Calculated properties

1. alpha-quartz silica (P3_221), oxygen-carbon pair (O_i–C_Si), charge 0, C1 symmetry, local vibrational mode: the 2nd highest of 5, in a phonon gap: HSE06 at r²SCAN's lattice (remark: its lab check passed, but had no case like this) harmonic vibrational frequency 1061 cm-1
2. gaseous ZnBr2, name: zinc dibromide: ωB97X-D3(BJ) harmonic wavenumber of normal mode 1 of 4 in order of increasing frequency 81 cm-1, harmonic wavenumber of normal mode 2 of 4 in order of increasing frequency 82 cm-1, harmonic wavenumber of normal mode 3 of 4 in order of increasing frequency 225 cm-1, harmonic wavenumber of normal mode 4 of 4 in order of increasing frequency 413 cm-1
3. 4H-silicon carbide, hydrogen-magnesium pair (H_i–Mg_Si), 4H polytype, charge 0, C1 but nearly Cs symmetry, local vibrational mode: the highest of 3, mainly a stretch of C-H: HSE06 at r²SCAN's lattice (remark: rough, as the stretch pulls hard on its neighbours) harmonic wavenumber for a supercell of 96 lattice sites with single-k-point sampling 3158 cm-1
4. β-silicon nitride, magnesium-hafnium pair (Mg_Si–Hf_Si), charge -2, C1 but nearly Cs symmetry, local vibrational mode: the 2nd highest of 4, mostly of atoms other than the defect's Mg: HSE06 at r²SCAN's lattice harmonic vibrational frequency 1207 cm-1
5. gaseous MoCl2I⁻, quintet, anion of: dichloroiodomolybdenum: ωB97X-D3(BJ) harmonic wavenumber of normal mode 1 of 6 in order of increasing frequency 22 cm-1, harmonic wavenumber of normal mode 2 of 6 in order of increasing frequency 74 cm-1, harmonic wavenumber of normal mode 3 of 6 in order of increasing frequency 84 cm-1, harmonic wavenumber of normal mode 4 of 6 in order of increasing frequency 217 cm-1, harmonic wavenumber of normal mode 5 of 6 in order of increasing frequency 304 cm-1, harmonic wavenumber of normal mode 6 of 6 in order of increasing frequency 334 cm-1
6. zinc-blende gallium phosphide, phosphorus self-interstitial, charge +1, Cs symmetry, local vibrational mode: the 2nd highest of 6 found about its light atoms, mainly a stretch of Ga-P: PBEsol at r²SCAN's lattice (remark: further local modes may be missing) harmonic wavenumber for a supercell of 64 lattice sites with single-k-point sampling 441 cm-1
7. corundum (aluminum oxide), hafnium-carbon pair (Hf_Al–C_O), charge -1, C1 symmetry, local vibrational mode: the 2nd highest of 2: RPBE at r²SCAN's lattice (remark: its lab check passed, but had no case like this) harmonic vibrational frequency 930 cm-1
8. TiN(111), with a full layer of NH in the places of the next N, band of the bend of NH bonded to three Ti (the 2nd highest in wavenumber of 3 such; 10 modes per cell), in-plane cell area of 0.9 nm²: rev-vdW-DF2 (remark: such values missed their lab check in r2SCAN+rVV10; an idealized termination; less sure, as it couples to atoms that were held) mean harmonic wavenumber weighted by IR intensity 625 cm-1
9. 2×1-reconstructed (100) face of silicon with one hydrogen atom chemisorbed on every dimer atom, band of the bend of CH bonded to two C and Hf (the 5th highest in wavenumber of 6 such; 2 modes per cell) at the reacting site after the step Si-H* + HfCp(NMe2)3 → Si-Hf(C5H5)(NMe2)2* + HNMe2, in-plane cell area of 1.2 nm²: DFT (PBEsol) (remark: the product may have lower forms) mean harmonic wavenumber weighted by IR intensity 875 cm-1
10. (0001) surface of AlN with three quarters of the outermost aluminum atoms bonded to NH2 and the remainder to NH3, band of the Al-N stretch of NH2 bonded to Al (mixed with the motion of the slab's own bonds; the higher in wavenumber of 2 such; one mode per cell), in-plane cell area of 1.0 nm²: rev-vdW-DF2 (remark: the slab has an unscreened polarization field; less sure, as it couples to atoms that were held) harmonic frequency 716 cm-1
11. β-gallium(III) oxide (C2/m), vacancy-nitrogen pair (V_O–N_O), charge -1, at a 4-fold site of O and a 3-fold site of O, C1 symmetry, local vibrational mode: the only one, mainly a stretch of Ga-N: PBEsol at r²SCAN's lattice (remark: its lab check passed, but had no case like this; may lie within the host's longitudinal optical band) harmonic vibrational frequency 821 cm-1
12. bare Co(0001) surface, band of the antisymmetric deformation of CH3 bonded to C (2 modes per cell) at the reacting site after the step EtSH → SEt* + H* (EtSH dissociates at a bond to H), in-plane cell area of 0.8 nm²: r²SCAN+rVV10 (remark: such values missed their lab check in r2SCAN+rVV10; the product may have lower forms) mean harmonic wavenumber weighted by IR intensity 1468 cm-1, harmonic frequency of the deuterated isotopologue (D replacing H) 1057 cm-1
13. IGZO (P2/m), interstitial fluorine, Ga and Zn ordered in rows, charge -1, Cs symmetry, local vibrational mode: the highest of 3, mostly of atoms other than the defect's F: r2SCAN meta-GGA (remark: its lab check passed, but had no case like this) harmonic vibrational frequency 752 cm-1
14. wurtzite GaN (P63mc), B on Ga's site next to F on N's site, charge 0, C3v symmetry, local vibrational mode: the 2nd highest of 5, 2-fold degenerate: HSE06 at r²SCAN's lattice (remark: may lie within the host's longitudinal optical band) harmonic vibrational frequency 800 cm-1
15. bare Ru(0001) surface, loss peak (mostly the symmetric C-H stretch of CH3 bonded to O) in the infrared difference spectrum (after less before, reacting groups only, field normal to the surface, 20 cm-1 line width) of the step OMe* + H* → MeOH (earlier: MeOH dissociates at a bond to H), in-plane cell area of 1.0 nm²: r²SCAN+rVV10 (remark: such values missed their lab check in r2SCAN+rVV10; the product may have lower forms) harmonic frequency 2998 cm-1
16. bixbyite In2O3 (Ia-3), N on O's site next to a vacancy of In, charge +2, C1 symmetry, local vibrational mode: the highest of 3 found about its light atoms: RPBE at r²SCAN's lattice (remark: its lab check passed, but had no case like this; the defect has a further local mode, which wasn't calculated) harmonic vibrational frequency 1276 cm-1
17. monoclinic hafnia, nitrogen-silicon pair (N_i–Si_Hf), charge +2, C1 symmetry, local vibrational mode: the 2nd highest of 4, an asymmetric O-N-O stretch: RPBE at r²SCAN's lattice (remark: its lab check passed, but had no case like this) harmonic vibrational frequency 1135 cm-1
18. gaseous AlCl(SH), name: chloro(sulfanyl)aluminium: ωB97X-D3(BJ) harmonic wavenumber of normal mode 1 of 6 in order of increasing frequency 136 cm-1, harmonic wavenumber of normal mode 2 of 6 in order of increasing frequency 265 cm-1, harmonic wavenumber of normal mode 3 of 6 in order of increasing frequency 452 cm-1, harmonic wavenumber of normal mode 4 of 6 in order of increasing frequency 565 cm-1, harmonic wavenumber of normal mode 5 of 6 in order of increasing frequency 685 cm-1, harmonic wavenumber of normal mode 6 of 6 in order of increasing frequency 2749 cm-1
19. 2H-MoS2 (P63/mmc), P on S's site next to interstitial H, 2H polytype, at the measured lattice, charge 0, C3v symmetry, local vibrational mode: the 2nd highest of 2, a bend or wag of H across its bond to P, 2-fold degenerate: RPBE harmonic vibrational frequency 561 cm-1
20. cubic yttria (Ia-3), silicon on the yttrium site, charge -1, C1 symmetry, local vibrational mode: the highest of 3: RPBE at r²SCAN's lattice (remark: its lab check passed, but had no case like this) harmonic vibrational frequency 737 cm-1